1. ScPdCuZn [F-43m]: HSE06 heat of formation -0.59 eV atom⁻¹